Simulation summary

[r2SCAN ΔSCF on r2SCAN+rVV10 geometries] hydroxylated MgO(111) substrate with 13.1 × 10¹⁴ bridging OH groups/cm², Cl atom (no bond to the surface; accepting 3 H bonds from O) of reacted HCl (split into Cl (with no bond to the surface) and H (on O)), at a coverage of 1.09/nm² (remark: its lab check passed, but had no case like this; other products may be lower): core-level Cl 2p3/2 binding energy (from the vacuum level of the adsorbate-free surface, calibrated to one measured line) = 200.45 eV
[r2SCAN on r2SCAN+rVV10 geometries] V_O at the 180° domain wall parallel to (010) in the polar orthorhombic Pca2₁ phase of HfO2, locally Pbca, tetragonal mode reversed, no shift of the polar layers, q = +2, 3-coordinate O site, defect at (0.25, 0.75, 0.25) in the nonpolar parent cell, 53 Å² of wall per defect (remark: not checked against measurements; uncorrected for its images' field, which can attract the wall): binding energy to the wall (positive if they attract) = -0.002 eV, size of its energy difference between the two domains = 0.000 eV
[r2SCAN] single N2 molecule in an interstitial position in amorphous 2:1 In-Ga oxide, charge 0, as an N2 molecule, with N bonded to Ga at 2.32 Å, and N bonded to In at 2.41 Å (remark: a learned potential made the glass): N-N bond length = 1.098 Å, highest harmonic wavenumber of the defect's atoms, with the host held = 2327 cm-1, mean Bader charge of that N = -0.07 e
[r2SCAN ΔSCF] amorphous In-Ga-Zn-O (In:Ga:Zn = 2:2:1), In atom (neighbours O at 2.13, 2.16, 2.26, 2.41 and 2.44 Å; H at 1.89 Å; nearest metal In at 3.25 Å; 1.89 Å from the defect) at interstitial H (charge -1; as H on metal; nearest metals In at 1.9 Å, In at 2.0 Å, Zn at 2.5 Å, Ga at 2.7 Å and Zn at 3.1 Å) (remark: not checked against measurements; a learned potential made the glass; usually not the lowest form at this charge; includes a lasting rearrangement of the glass; without the cell's charged background, about 0.2 eV higher per unit of positive charge): core-level In 3d binding-energy shift (relative to its element's mean in the defect-free film) = 0.42 eV
[PBEsol on HSE06 geometries] ordered Hf0.5Zr0.5O2 (Pc), Al_{Hf} defect, polar orthorhombic phase, Hf and Zr in alternate (001) planes, charge 0, spin 1/2, about C1 symmetry, nucleus: O with 2 Hf at 2.01 to 2.23 Å and 1 Zr at 2.17 Å, 2.67 Å from the atom with the most spin (remark: a lower, rearranged state exists): isotropic ¹⁷O hyperfine coupling a = -7.97 MHz, axial ¹⁷O hyperfine coupling b (A∥ = a + 2b) = -14.4 MHz, quadrupole coupling eQVzz/h of ¹⁷O = 1.60 MHz, net spin on the atom (in its Voronoi cell) = 0.091 electrons
[optB88-vdW//rev-vdW-DF2] splitting of surface-bound SiH2Cl into surface-bound SiH2 and one chlorine adatom on the molybdenum/silicon-terminated (110) face of tetragonal MoSi2 (remark: the same calculation in rev-vdW-DF2 missed its lab check): activation barrier from the adsorbed reactant = 0.11 eV
[CCSD(T)//ωB97X-D3(BJ)] gas-phase ion-pair dissociation e⁻ + SI2 → SI⁺ + I⁻ + e⁻ (remark: not checked against measurements): thermochemical threshold energy at 0 K = 7.59 eV
[LC-ωPBE-D3(BJ)/SMD//B3LYP-D4] reaction of H3PO4 with NbO(OH)2–ONbO(OH)2 (model compound for Nb2O5) that cleaves the Nb–O linkage in aqueous solution, 3 extra explicit H2O, [etchant] = 1 M, incoming ligand coordinates to the metal first (remark: this method missed its lab check; the change with temperature is unreliable; rough, as its top isn't a saddle; the metal has fewer neighbors than in many solids, so may react far more easily than its film; the metal may hold too few waters; ωB97M-V's barriers on metals are below measured ones; forms with a further bridge, which can be much lower, were left out): log10 of the Eyring rate per bond in s⁻¹ (80 °C, 1 mol/L of etchant) = 6.5, log10 of the Eyring rate per bond in s⁻¹ (160 °C, 1 mol/L of etchant) = 7.6